| Formula | Space group | System | Theory | Result |
|---|---|---|---|---|
| C17H16O3S | P-1 | - | r²SCAN+rVV10 | mean atoms-in-molecules (AIM) charge on C 0.02 e; mean atoms-in-molecules (AIM) charge on H 0.05 e; mean atoms-in-molecules (AIM) charge on O -1.31 e; mean atoms-in-molecules (AIM) charge on S 2.70 e |
| Sc3MnCu2 | P4/mmm | - | r²SCAN | average Bader volume per Sc atom 12.0 Å3; average Bader volume per Mn atom 25.1 Å3; average Bader volume per Cu atom 22.7 Å3 |
| ThHg2Cd | Fm-3m | - | r²SCAN | real part of the dielectric constant at a wavelength of 633 nm -5.6; imaginary part of the dielectric function at 633 nm 16 |
| CuZnSn | F-43m | - | r²SCAN | intraband plasma frequency 8.35 eV; root-mean-square Fermi velocity 12.7 ×10⁵ m/s; ρ·λ 9.17 ×10⁻¹⁶ Ω m² |
| nabimusaite (KCa12Si4O18(SO4)2F) | - | - | r²SCAN | me* 0.56 m₀ |
| KAgSbBr5 | C2/c | - | r²SCAN+rVV10 | 5p orbital population per Sb atom (occupied states) 2.1; 4p orbital population per Br atom (occupied states) 5.5; mean energy of the filled bromine 4p states measured from the valence band edge -2.16 eV |
| CoCu3Be4 | P4/mmm | - | r²SCAN | 3d orbital population per Co atom (occupied states) 7.9; barycentre of the filled part of the Co 3d band referenced to the Fermi energy -1.79 eV; 3d orbital population per Cu atom (occupied states) 9.6; barycentre of the filled part of the Cu 3d band referenced to the Fermi energy -3.84 eV |
| C10H6O2N2F6 | P-1 | - | r²SCAN+rVV10 shifted to the HSE06 gap | long-wavelength index of refraction 1.72; electronic contribution to the dielectric constant 2.95; real part of the complex refractive index at 589 nm 1.77; birefringence Δn at long wavelengths 0.428; birefringence Δn at 589 nm 0.514; Abbe number (νd) 17 |
| CaLaNi4Sn2 | P-6m2 | - | r²SCAN | real part of the dielectric constant at a wavelength of 633 nm -0.39; imaginary part of the dielectric function at 633 nm 11 |
| RuPt2Al3 | P4/mmm | recoil-free γ-ray resonance absorption by ruthenium-99 | r²SCAN | isomeric shift of ruthenium referred to Ru metal -0.48 mm/s; e²qQ for Ru 0.07 mm/s; main component Vzz of the EFG tensor at Ru 0.95 ×10²¹ V/m²; electric field gradient asymmetry η at the ruthenium nucleus 0.00 |
| Ag2ZnF6 | P2_1/c | - | r²SCAN | mean local plus induced spin moment per Ag atom 1 μ_B |
| Ti2TeS2 | P2_1/m | - | r²SCAN | N(EF) 0.082 per eV per atom |
| K3CeNp2Te6 | C2/m | recoil-free γ-ray resonance absorption by neptunium-237 | r²SCAN+rVV10 | Np isomer shift relative to NpAl2 25 mm/s |
| K2Cu3P4O12F4 | P21/c | - | r²SCAN+U | mean atoms-in-molecules (AIM) charge on K 0.91 e; mean atoms-in-molecules (AIM) charge on Cu 1.33 e; mean atoms-in-molecules (AIM) charge on P 3.88 e; mean atoms-in-molecules (AIM) charge on O -1.50 e; mean atoms-in-molecules (AIM) charge on F -0.84 e |
| BiGaAlSe4 | P4/nnc | - | r²SCAN+rVV10 | mean atoms-in-molecules (AIM) charge on Bi 0.85 e; mean atoms-in-molecules (AIM) charge on Ga 1.07 e; mean atoms-in-molecules (AIM) charge on Al 2.22 e; mean atoms-in-molecules (AIM) charge on Se -1.03 e |
| ScMg4Au5 | P4/mmm | - | r²SCAN | atomic volume 17.9 Å^3/atom |
| C32H26Mn2N4O10 | P-1 | - | r²SCAN+rVV10 | main component Vzz of the EFG tensor at Mn 4.03 ×10²¹ V/m²; electric field gradient asymmetry η at the manganese nucleus 0.52; modulus of the manganese nuclear quadrupole coupling e²Qq/h 32.1 MHz; highest NQR transition frequency for Mn 9.20 MHz |
| C14H18N2OS | P-1 | - | r²SCAN+rVV10 | DOS effective mass md* of the conduction band 4.8 m₀; conduction-band effective DOS at 300 K 2.6e+20 cm⁻³; spacing of the two lowest CBs 0.04 eV; effective mass of holes 7.1 m₀; m*_DOS,h 6.2 m₀; effective density of states in the valence band at 300 K 3.9e+20 cm⁻³ |
| C9H8N2O7S | P-1 | - | r²SCAN+rVV10 | formation energy per atom -0.43 eV per atom |
| Ca5Ni4 | C2/m | - | r²SCAN | PDOS(EF) of calcium 3d orbitals per eV per atom of Ca 0.24; PDOS(EF) of nickel 3d orbitals per eV per atom of Ni 0.42 |
| CsIrGe | P4/nmm | - | r²SCAN+rVV10 | total spin mag. moment incl. SO coupling 0.10 μB per formula unit |
| Hf2TiNi9 | P4/mmm | - | r²SCAN | formation energy per atom -0.46 eV per atom |
| Ca2NpO5 | C2/c | - | r²SCAN | Np–O nearest-neighbor distance 1.99 Å; Ca–O nearest-neighbor distance 2.26 Å |
| NbVPd4 | C2/m | - | r²SCAN | second-order elastic constant C46 -27.8 GPa |
| C18H28FeN14O2Se2 | P-1 | - | r²SCAN+rVV10 | m*_DOS,h 9.3 m₀; effective density of states in the valence band at 300 K 7.1e+20 cm⁻³; VB1–VB2 splitting 0.00 eV |
| Sc2WIr5B2 | P4/mbm | - | r²SCAN | D(EF) with spin-orbit interaction 0.53 per eV per atom; cohesive energy including spin-orbit coupling 6.69 eV per atom |
| BaNdFe2O5 | P4/mmm | - | r²SCAN+U | second-order elastic constant C11 266 GPa; second-order elastic constant C12 153 GPa; second-order elastic constant C13 74.1 GPa; second-order elastic constant C33 203 GPa; second-order elastic constant C44 68.7 GPa; second-order elastic constant C66 123 GPa |
| K7Nb(SO4)6 | R-3 | - | r²SCAN | band gap pressure coefficient -17.0 meV/GPa; theoretical dE_g/d ln V 0.45 eV; theoretical direct-gap volume deformation potential aV 0.46 eV; B 26.7 GPa |
| Co4IrS8 | C2/m | - | r²SCAN | second-order elastic constant C46 -1.3 GPa |
| Zr2Ru3Sb2 | R3m | - | r²SCAN | atomic volume 18.4 Å^3/atom |
| KPaWO6 | Imma | - | r²SCAN | E_hull 92 meV atom⁻¹; E_coh 6.45 eV per atom; calculated density 5.76 g/cm^3; formation energy with SOC -2.875 eV per atom |
| RhPtZn4Ge2 | P-6m2 | - | r²SCAN | Im ε_inter at ħω = 3 eV 13; Im ε_inter at ħω = 5 eV 11 |